| compound | symmetry | method | formation enthalpy [eV/atom] |
|---|---|---|---|
| LuZrNO2 | Imma, orthorhombic | DFT (r2SCAN) | -2.92 |